DFT results

formula & system & method & remark & result \\
\hline
gaseous Ag(MeCp) & name: (methylcyclopentadienyl)silver & ωB97M-V//ωB97X-D3(BJ) & - & C 2p AO contribution to the ionized MO (vertical ionization) 90 %; RMS radius of the orbital vacated by vertical ionization 1.9 Å \\
gaseous AlH2(iPr) & name: dihydrido(isopropyl)aluminium & ωB97M-V//ωB97X-D3(BJ) & - & C 2p AO contribution to the ionized MO (vertical ionization) 55 %; H 1s AO contribution to the ionized MO (vertical ionization) 28 %; Al 3p AO contribution to the ionized MO (vertical ionization) 12 %; RMS radius of the orbital vacated by vertical ionization 1.9 Å \\
gaseous AuMe2 & name: dimethylgold & ωB97M-V//ωB97X-D3(BJ) & - & C 2p AO contribution to the ionized MO (vertical ionization) 67 %; Au 5d AO contribution to the ionized MO (vertical ionization) 23 %; C 2s AO contribution to the ionized MO (vertical ionization) 4 %; RMS radius of the orbital vacated by vertical ionization 2.0 Å \\
gaseous HCO & name: formyl radical & ωB97M-V//ωB97X-D3(BJ) & - & C 2p AO contribution to the ionized MO (vertical ionization) 41 %; O 2p AO contribution to the ionized MO (vertical ionization) 32 %; C 2s AO contribution to the ionized MO (vertical ionization) 13 %; H 1s AO contribution to the ionized MO (vertical ionization) 10 %; RMS radius of the orbital vacated by vertical ionization 1.3 Å \\
gaseous Cu(acac)(N2) & name: (acetylacetonato)(dinitrogen)copper & ωB97M-V//ωB97X-D3(BJ) & - & C 2p AO contribution to the ionized MO (vertical ionization) 57 %; O 2p AO contribution to the ionized MO (vertical ionization) 35 %; RMS radius of the orbital vacated by vertical ionization 1.8 Å \\
gaseous InEt & name: ethylindium & ωB97M-V//ωB97X-D3(BJ) & - & C 2p AO contribution to the ionized MO (vertical ionization) 40 %; In 5p AO contribution to the ionized MO (vertical ionization) 25 %; In 5s AO contribution to the ionized MO (vertical ionization) 21 %; H 1s AO contribution to the ionized MO (vertical ionization) 6 %; contribution from outside the free atoms' occupied shells to the orbital emptied by vertical ionisation 5 %; RMS radius of the orbital vacated by vertical ionization 2.1 Å \\
gaseous Si(CH2SiMe3)(OMe)3 & name: trimethoxy(trimethylsilylmethyl)silane & ωB97M-V//ωB97X-D3(BJ) & - & C 2p AO contribution to the ionized MO (vertical ionization) 54 %; O 2p AO contribution to the ionized MO (vertical ionization) 27 %; Si 3p AO contribution to the ionized MO (vertical ionization) 8 %; H 1s AO contribution to the ionized MO (vertical ionization) 6 %; RMS radius of the orbital vacated by vertical ionization 2.4 Å \\
gaseous CuCp(C2H4) & name: (cyclopentadienyl)(ethylene)copper & ωB97M-V//ωB97X-D3(BJ) & - & C 2p AO contribution to the ionized MO (vertical ionization) 79 %; Cu 3d AO contribution to the ionized MO (vertical ionization) 18 %; RMS radius of the orbital vacated by vertical ionization 1.8 Å \\
gaseous GeH3(tBu) & name: (tert-butyl)germane & ωB97M-V//ωB97X-D3(BJ) & - & C 2p AO contribution to the ionized MO (vertical ionization) 48 %; H 1s AO contribution to the ionized MO (vertical ionization) 25 %; Ge 4p AO contribution to the ionized MO (vertical ionization) 23 %; RMS radius of the orbital vacated by vertical ionization 1.9 Å \\
gaseous CuCp(NCMe) & name: (acetonitrile)(cyclopentadienyl)copper & ωB97M-V//ωB97X-D3(BJ) & - & C 2p AO contribution to the ionized MO (vertical ionization) 75 %; Cu 3d AO contribution to the ionized MO (vertical ionization) 23 %; RMS radius of the orbital vacated by vertical ionization 1.9 Å \\
gaseous MgHEt & name: ethylhydridomagnesium & ωB97M-V//ωB97X-D3(BJ) & - & C 2p AO contribution to the ionized MO (vertical ionization) 62 %; H 1s AO contribution to the ionized MO (vertical ionization) 29 %; contribution from outside the free atoms' occupied shells to the orbital emptied by vertical ionisation 4 %; RMS radius of the orbital vacated by vertical ionization 1.9 Å \\
gaseous MnMe2 & name: dimethylmanganese & ωB97M-V//ωB97X-D3(BJ) & spin-contaminated & C 2p AO contribution to the ionized MO (vertical ionization) 88 %; C 2s AO contribution to the ionized MO (vertical ionization) 6 %; contribution from outside the free atoms' occupied shells to the orbital emptied by vertical ionisation 4 %; RMS radius of the orbital vacated by vertical ionization 2.1 Å \\
gaseous i-C3F7CN & name: heptafluoroisobutyronitrile & ωB97M-V//ωB97X-D3(BJ) & - & C 2p AO contribution to the ionized MO (vertical ionization) 37 %; N 2p AO contribution to the ionized MO (vertical ionization) 32 %; F 2p AO contribution to the ionized MO (vertical ionization) 25 %; RMS radius of the orbital vacated by vertical ionization 1.9 Å \\
gaseous AlH2(nBu) & name: butyldihydridoaluminium & ωB97M-V//ωB97X-D3(BJ) & - & C 2p AO contribution to the ionized MO (vertical ionization) 57 %; H 1s AO contribution to the ionized MO (vertical ionization) 25 %; Al 3p AO contribution to the ionized MO (vertical ionization) 13 %; RMS radius of the orbital vacated by vertical ionization 1.8 Å \\
gaseous ZrMeF3 & name: trifluoro(methyl)zirconium & ωB97M-V//ωB97X-D3(BJ) & - & C 2p AO contribution to the ionized MO (vertical ionization) 69 %; Zr 4d AO contribution to the ionized MO (vertical ionization) 15 %; H 1s AO contribution to the ionized MO (vertical ionization) 4 %; RMS radius of the orbital vacated by vertical ionization 1.4 Å \\
gaseous GePhCl3 & name: trichloro(phenyl)germane & ωB97M-V//ωB97X-D3(BJ) & - & C 2p AO contribution to the ionized MO (vertical ionization) 98 %; RMS radius of the orbital vacated by vertical ionization 1.8 Å \\
gaseous WF5(OtBu) & name: (tert-butoxo)pentafluorotungsten & ωB97M-V//ωB97X-D3(BJ) & - & C 2p AO contribution to the ionized MO (vertical ionization) 42 %; O 2p AO contribution to the ionized MO (vertical ionization) 35 %; F 2p AO contribution to the ionized MO (vertical ionization) 8 %; H 1s AO contribution to the ionized MO (vertical ionization) 8 %; RMS radius of the orbital vacated by vertical ionization 1.9 Å \\
gaseous ZnH(vinyl) & name: hydrido(vinyl)zinc & ωB97M-V//ωB97X-D3(BJ) & - & C 2p AO contribution to the ionized MO (vertical ionization) 81 %; H 1s AO contribution to the ionized MO (vertical ionization) 13 %; RMS radius of the orbital vacated by vertical ionization 1.6 Å \\
gaseous TiCpMe3 & name: (cyclopentadienyl)trimethyltitanium & ωB97M-V//ωB97X-D3(BJ) & - & C 2p AO contribution to the ionized MO (vertical ionization) 89 %; Ti 3d AO contribution to the ionized MO (vertical ionization) 7 %; RMS radius of the orbital vacated by vertical ionization 1.9 Å \\
gaseous C2F5 & name: pentafluoroethyl radical & ωB97M-V//ωB97X-D3(BJ) & - & C 2p AO contribution to the ionized MO (vertical ionization) 54 %; F 2p AO contribution to the ionized MO (vertical ionization) 31 %; C 2s AO contribution to the ionized MO (vertical ionization) 9 %; contribution from outside the free atoms' occupied shells to the orbital emptied by vertical ionisation 6 %; RMS radius of the orbital vacated by vertical ionization 1.3 Å \\
gaseous Ir(C5Me5)(CO)2 & name: dicarbonyl(pentamethylcyclopentadienyl)iridium & ωB97M-V//ωB97X-D3(BJ) & - & C 2p AO contribution to the ionized MO (vertical ionization) 60 %; Ir 5d AO contribution to the ionized MO (vertical ionization) 19 %; O 2p AO contribution to the ionized MO (vertical ionization) 12 %; H 1s AO contribution to the ionized MO (vertical ionization) 5 %; RMS radius of the orbital vacated by vertical ionization 2.3 Å \\
gaseous AlMe3(PMe3) & name: trimethyl(trimethylphosphine)aluminium & ωB97M-V//ωB97X-D3(BJ) & - & C 2p AO contribution to the ionized MO (vertical ionization) 76 %; Al 3p AO contribution to the ionized MO (vertical ionization) 9 %; H 1s AO contribution to the ionized MO (vertical ionization) 6 %; C 2s AO contribution to the ionized MO (vertical ionization) 5 %; RMS radius of the orbital vacated by vertical ionization 2.0 Å \\
gaseous CuCp(CO) & name: carbonyl(cyclopentadienyl)copper & ωB97M-V//ωB97X-D3(BJ) & - & C 2p AO contribution to the ionized MO (vertical ionization) 86 %; Cu 3d AO contribution to the ionized MO (vertical ionization) 10 %; RMS radius of the orbital vacated by vertical ionization 1.9 Å \\
gaseous Al(tBu) & name: (tert-butyl)aluminium & ωB97M-V//ωB97X-D3(BJ) & - & C 2p AO contribution to the ionized MO (vertical ionization) 35 %; Al 3p AO contribution to the ionized MO (vertical ionization) 27 %; Al 3s AO contribution to the ionized MO (vertical ionization) 22 %; H 1s AO contribution to the ionized MO (vertical ionization) 8 %; contribution from outside the free atoms' occupied shells to the orbital emptied by vertical ionisation 5 %; RMS radius of the orbital vacated by vertical ionization 2.1 Å \\